First-principles data

compound	space group	system	theory	remark	ionisation energy [eV]
ordered Sc0.5In0.5N	-	(11-20) film, film thickness ~7 Å	PW91	-	4.65
In2CS	R3m	(11-20) surface, 5.8 Å film	GGA-PBE	-	4.75
Ga8Se7S	Cm	sheet, 1 layer	PBE+D3(BJ)	doubtful	5.92
BiSbSeTe2	R3m	sheet, number of layers: 2	HSE06@PBE	doubtful	4.93